Calculations on K6H4ClF in C2/m, No. 12 with r2SCAN+D4 (remark: doubtful: it includes the strain energy of another functional's geometry) yield a ΔH_mix relative to K3H2F (P-3m1) and K3H2Cl (P-3m1) of 14.83 meV atom⁻¹.